Simulation summary

crystal & symmetry & case & functional & remark & result \\
\hline
tetragonal SrAuGe$_{3}$ & I4mm, #107 & - & r²SCAN & - & volume 22 Å³ per atom \\
tetragonal ordered Mg$_{0.25}$Cd$_{0.5}$Zn$_{0.25}$S & P$\bar{4}$2m, #111 & - & DFT-LDA & - & mean electron mass 0.15 electron masses \\
YScCu & I4mm & on the lattice of YScAg & LAK & - & density of states within about 0.2 eV of the Fermi level 0.906 states/eV per atom; mean Fermi velocity 2.755 10⁵ m/s; largest spin moment on one atom 0.000 μB \\
orthorhombic Mo$_{4}$Cu$_{3}$Pt & Fmm2, #42 & - & GGA-PBEsol & - & density of states within about 0.2 eV of the Fermi level 0.694 states/eV per atom \\
Ti4GaC2P & P-6m2 & - & HSE & without LO-TO splitting & top optical phonon 626 cm⁻¹ \\
hexagonal ScPtP & P$\bar{6}$m2, #187 & - & PET-OMAD-S (machine-learned potential) & - & lowest optical phonon at the zone centre (negative if imaginary) 24.05 cm⁻¹ \\
rhombohedral CdGaSbTe & R3m, #160 & +1.5% equibiaxial strain in (0001) & DFT-LDA & without LO-TO splitting & top optical phonon 202 cm⁻¹ \\
trigonal Ti$_{2}$TaW$_{2}$N$_{5}$ & P3m1, #156 & - & MACE-MPA-0 (machine-learned potential) & - & volume 10 Å³ per atom \\
tetragonal K$_{2}$CaMgAs$_{2}$ & P$\bar{4}$m2, #115 & - & vdW-DF-cx & - & energy of formation -0.9 eV per atom \\
InAlP2 & C2/m & - & HSE & - & density of states within about 0.4 eV of the Fermi level 0.332 states/eV per atom \\
tetragonal ZnHfN$_{2}$ & I4$_{1}$/amd, #141 & - & WC & - & theoretical band gap 1.0 eV \\
orthorhombic NbMo & Cmm2, #35 & - & DFT-LDA & - & density of states within about 0.2 eV of the Fermi level 0.673 states/eV per atom \\
MoCr7 & I4/mmm & - & GGA-PBEsol & - & density of states within about 0.2 eV of the Fermi level 0.725 states/eV per atom; shear modulus (Hill average) 126.6 GPa; Young's modulus (Hill average) 329.7 GPa; elastic constant C11 432.3 GPa; elastic constant C12 235.5 GPa; elastic constant C13 163.5 GPa \\
AgIr2Cu & P4/mmm & - & GGA-PBEsol & without LO-TO splitting & top optical phonon 245 cm⁻¹ \\
VF3 & Pm-3m & - & MS1 & - & density of states within about 0.2 eV of the Fermi level 0.768 states/eV per atom; mean Fermi velocity 1.851 10⁵ m/s; spin polarisation near the Fermi level 100 %; largest spin moment on one atom 1.913 μB \\
trigonal KHf$_{2}$N$_{3}$ & P$\bar{3}$m1, #164 & - & PET-OMat-S (machine-learned potential) & - & shear modulus (Hill average) 77.19 GPa; Young's modulus (Hill average) 193.7 GPa; elastic constant C11 319.6 GPa; elastic constant C12 106.5 GPa; elastic constant C13 35.86 GPa; elastic constant C33 225.1 GPa \\
tetragonal ZrScRu$_{2}$Co$_{4}$C$_{2}$ & I4/mmm, #139 & - & r²SCAN & - & volume 12 Å³ per atom \\
orthorhombic Ca$_{2}$AuNi$_{2}$ & Immm, #71 & - & PET-OMat-S (machine-learned potential) & without LO-TO splitting & top optical phonon 214 cm⁻¹ \\
monoclinic Ga$_{2}$AlP$_{2}$Sb & Cm, #8 & - & r²SCAN & - & transverse speed of sound in a polycrystal 3.320 km/s; elastic Debye temperature 386.0 K \\
monoclinic Au$_{6}$Sb$_{3}$Te$_{2}$Se & Cm, #8 & - & r²SCAN & - & density of states within about 0.4 eV of the Fermi level 0.389 states/eV per atom \\
tetragonal La$_{4}$Ni$_{2}$Zn$_{2}$BC & I4/mmm, #139 & - & r2SCAN+SOC & - & density of states within about 0.4 eV of the Fermi level 0.712 states/eV per atom \\
tetragonal Ti$_{5}$In & P4/mmm, #123 & - & PET-MAD-S 1.6 (machine-learned potential) & - & energy of formation -0.1 eV per atom \\
wurtzite MgSe & P6$_{3}$mc, #186 & - & DFT-LDA & doubtful: it includes the strain energy of another functional's geometry & energy relative to the NiAs type structure 70.11 meV/atom \\
PtNi2 & Cmcm & - & r²SCAN & - & volume 12 Å³ per atom \\